Within DFT-r2SCAN, Rh5Ga2Al (Pbam, #55) is found to have a ρλ along the worst axis of 27.4 ×10⁻¹⁶ Ω m².